Computed values

crystal; space group; functional; remark; formation energy per atom [eV/atom]
Ce4S5O3; P-43m; HSE06; -; -2.24
AlMgScY; F-43m, No. 216; vdW-DF3-opt2; doubtful: it includes the strain energy of another functional's geometry; -0.29
MgNiP; P4/nmm, No. 129; r²SCAN+rVV10; -; -0.64
CaScTiPt2; I-4m2; SevenNet-0 (machine-learned potential); -; -0.90
AgAu3Pd20; I4/mmm, No. 139; PBEsol; -; -0.02
CoIr2Ru2; R3m, No. 160; MACE-MPA-0 (machine-learned potential); -; 0.06
Hf3Ti9Ga4N2; Fmmm; PBEsol; -; -0.72
Pb3S2Se3Sn2; R3m, No. 160; PBEsol; -; -0.51
O7SeSiSn3; C2, No. 5; PBEsol; -; -1.48
AuS3ThTl; Cmcm, No. 63; r²SCAN; doubtful: it includes the strain energy of another functional's geometry; -1.27
Cd2SSe7Te2Zn8; C2, No. 5; SevenNet-l3i5 (machine-learned potential); -; -0.64
AlCr2Fe; F-43m, No. 216; optB86b-vdW; doubtful: it includes the strain energy of another functional's geometry; -0.06
Cd4MgSe2Te3; R3m, No. 160; PBEsol; -; -0.53
YURh4B4C2; Cmmm; r²SCAN; doubtful; -0.62
GeSi5; R32, No. 155; HSE06; -; 0.02
Li2Sc2TiRu3O12; P1; PBEsol; doubtful; -2.16